At the PET-MAD-S 1.6 (machine-learned potential) level, Y2InN3 [P-3m1] shows a cell volume per atom of 14.0 Å^3/atom.
At the PBE+U level, KLiMn3O6 [C2, No. 5] (at 4 GPa) (remark: doubtful) shows an orientationally averaged effective hole mass (harmonic average) of 7.468 m_e.